gas-phase reaction CH3CHNC(CH3)NC(CH2)CH3 → CH3CHNC(CH3)NH + CH2CCH2 by rev-vdW-DF2//PBE0-D3(BJ) (remark: not checked against measurements) => ΔrH(298 K) 135.2 kJ/mol
oxidative addition of HI to Ir(acac)(CO) to form IrH(acac)I(CO) in the gas phase, acac: acetylacetonate by PBE0-D3(BJ)//ωB97X-D3(BJ) (remark: the same calculation in ωB97M-V missed its lab check on transition metals' reaction enthalpies) => ΔrH(298 K) -241.4 kJ/mol
SiH3N(CH3)2 + Zn(C2H5)2 → SiH2(CH2CH3)(N(CH3)2) + ZnH(C2H5) ligand-transfer reaction in the gas phase by ωB97M-V//ωB97X-D3(BJ) (remark: not checked against measurements) => ΔrH(298 K) -33.2 kJ/mol, Gibbs free energy of reaction at 100 °C and 1 bar -28.9 kJ/mol, Gibbs free energy of reaction at 200 °C and 1 bar -28.2 kJ/mol, Gibbs free energy of reaction at 300 °C and 1 bar -27.5 kJ/mol, Gibbs free energy of reaction at 400 °C and 1 bar -26.9 kJ/mol
gas-phase reaction SnCl4 + NH3 → SnCl3(NH2) + HCl by ωB97M(2)//PBE0-D3(BJ) (remark: not checked against measurements) => ΔH_rxn at 298 K 65.3 kJ/mol
gas-phase ligand exchange Pt(acac)2 + Al(CH3)3 → Pt(acac)(CH3) + Al(acac)(CH3)2, acac: acetylacetonate by ωB97M-V//ωB97X-D3(BJ) (remark: not checked against measurements) => ΔrH(298 K) -52.9 kJ/mol, Gibbs free energy of reaction at 100 °C and 1 bar -64.5 kJ/mol, Gibbs free energy of reaction at 200 °C and 1 bar -68.2 kJ/mol, Gibbs free energy of reaction at 300 °C and 1 bar -72.1 kJ/mol, Gibbs free energy of reaction at 400 °C and 1 bar -76.0 kJ/mol
gas-phase formation of RuClF4 and AlCl2F from RuF5 and AlCl3 via ligand exchange by PW6B95-D3(BJ)//ωB97X-D3(BJ) (remark: not checked against measurements) => ΔrH(298 K) -90.2 kJ/mol
gas-phase reaction Co(acac)2 + NH3 → Co(NH2)(acac) + Hacac, acac: acetylacetonato by ωB97M(2)//PBE0-D3(BJ) (remark: not checked against measurements) => ΔH_rxn at 298 K 159.0 kJ/mol
gas-phase formation of RhCl2I and AlClI2 from RhCl3 and AlI3 via ligand exchange by r2SCAN-D4//ωB97X-D3(BJ) (remark: not checked against measurements; a ground state's spin is unsure) => ΔrH(298 K) -90.4 kJ/mol